{"formula": "InPd2SbBi", "sg": "C2/m", "xc": "DFT (r2SCAN)", "density of states within about 0.4 eV of the Fermi energy [states/eV per atom]": 0.341, "G_H [GPa]": 26.73, "VRH Young's modulus [GPa]": 72.95, "Poisson's ratio ν_H in the Hill approximation": 0.365, "longitudinal wave velocity of the polycrystalline aggregate [km s⁻¹]": 3.612, "v_t (polycrystal) [km s⁻¹]": 1.667}
{"formula": "Pt6Mg2B", "sg": "Fm-3m", "xc": "hybrid DFT (HSE06)", "density of states within about 0.4 eV of the Fermi energy [states/eV per atom]": 0.374}